DFT results

Ba2LaIn2Bi4 (space group C2/m) by r²SCAN+rVV10 => bare intraband plasma frequency ħω_p 2.23 eV, lowest bare plasma energy over all polarisations 1.34 eV, lowest plasmon energy ħω_pl 10.73 eV, absorptance averaged over the solar spectrum in the opaque limit 57 %, T_lum (film thickness 10 nm) 26 %, hyperbolic bandwidth 0.00 eV